- InGa3 (I4/mmm), (100) surface, 10.2 Å film: optB88-vdW (remark: doubtful) density of states within about 0.2 eV of the Fermi level 0.430 states/eV per atom
- Ca2Ag6Zn (P-3m1): PET-MAD-S 1.6 (machine-learned potential) bulk modulus 63 GPa
- Pd5Au6 (C2/m), Pt_Pd defect (next to 6 Au and 6 Pd), site fraction 1/15: PET-OMAD-S (machine-learned potential) substitution energy 0.13 eV
- LaCuSTe (P21/c): GGA-PBEsol bulk modulus 69 GPa
- ordered Sn0.3125Ge0.3125Si0.375 (P1), neutral V_Ge defect (site 2 of 5), supercell size: 32 atoms, reference: pure elements: rev-vdW-DF2 (remark: doubtful: it includes the strain energy of another functional's geometry) formation energy 0.26 eV
- BaCu2Se2 (Pnma), (010) surface, 8.3 Å film: HSE ionization potential 4.30 eV
- LaCu4Ga6 (P-6m2), neutral V_Ga defect (12-fold site), 33-atom supercell: r²SCAN+D4 density of states within about 0.4 eV of the Fermi level 0.288 states/eV per atom
- VSnSe4 (C2/m), nanosheet, layer count 1: rVV10 cleavage energy 0.43 J/m²
- Sc4InC2S (P-6m2): vdW-DF-C09 density of states within about 0.4 eV of the Fermi level 0.358 states/eV per atom
- RbFeS2O8 (P-3), Cl_O defect (4-fold site), site fraction 1/24: OFR2 (remark: not the ground state) net spin moment of the cell 14 μB, largest spin moment on one atom 3.934 μB
- Nb3HfV2GeSi2 (Amm2): SevenNet-l3i5 (machine-learned potential) formation energy -0.50 eV per atom
- CaMgGa2 (Fm-3m), In_Mg defect, site fraction 1/8: LAK (remark: doubtful: it includes the strain energy of another functional's geometry) substitution energy 0.36 eV
- Mg2CdS2Se (Cmc21), (1 0 0) surface plane, 6.2 Å thin film: GW (G₀W₀@PBEsol) calculated band gap 4.58 eV
- Li2CdSiS4 (I-4), vanadium dopant on a silicon site, site fraction 1/4: MACE-MPA-0 (machine-learned potential) substitution energy 0.17 eV
- Na2H2Ni3P2O10 (P-1): r²SCAN+rVV10 largest spin moment on one atom 1.689 μB
- 1T-NbTe2 (P-3m1), Zr substituting for Nb, 1 in 9: r²SCAN+SOC (remark: doubtful: it includes the strain energy of another functional's geometry) substitution energy -1.46 eV
- MnNi2Zn (Fm-3m), (1 1 0) surface plane, 6.0 Å thin film: HSE calculated band gap 0.00 eV
- Ca2Ru3CoB4 (P-4m2): r²SCAN+rVV10 density of states within about 0.4 eV of the Fermi level 0.434 states/eV per atom
- Hf2Ti2MoIr3 (F222): GGA-PBEsol volume 15.9 Å³ per atom
- TiCoAgAl (P4mm), (1 1 0) surface plane, 16.1 Å thin film: rVV10 (remark: doubtful: it includes the strain energy of another functional's geometry) surface energy 1.55 J/m²
- LaPd2Ga (P63/mmc), (10-10) surface plane, 3.8 Å thin film: r²SCAN density of states within about 0.2 eV of the Fermi level 0.719 states/eV per atom
- Cu2ZnGeTe4 (I-42m), Rh substituting for Ge, 1 in 5: HSE (remark: doubtful) calculated widest gap near the Fermi level 0.694 eV, calculated gap between filled and empty levels 0.000 eV
- PtAu4Ag (Cmc21): HISS density of states within about 0.4 eV of the Fermi level 0.261 states/eV per atom
- Cs2ZnSnTe4 (I-42m): r²SCAN+SOC mean electron effective mass 0.46 electron masses